When MgZnCd2Te4 (space group Cm) is calculated with PET-MAD-S 1.6+D3(BJ) (machine-learned potential), the volume per atom is 32 Å³ per atom. When RbCu4P3 (space group R-3m) is calculated with PBEsol+DMFT, the largest screened d-shell local moment in the paramagnetic phase is 0.008 μB, the largest instantaneous d-shell moment m_inst is 0.436 μB and the mass enhancement factor is 1.003.